Calculated properties

[r2SCAN] YbReN3 (space group C2/c): mean Yb Bader volume = 14.1 Å³, mean Re Bader volume = 13.1 Å³, mean N Bader volume = 15.7 Å³